Calculated properties

compound	space group	system	method	result
MgCuAgZn6	Cm, No. 8	biaxial ε∥ = +1.5%, (010) plane	r²SCAN	maximum distance from Mg to its first-shell neighbors 2.894 Å; strain component in the direction normal to (010) -1.903 %
Mg3ZnPb2S4Se2	P1	-1.5% biaxial strain in the (001) plane	HSE	maximum distance from Mg to its first-shell neighbors 2.647 Å; strain component in the direction normal to (001) 1.893 %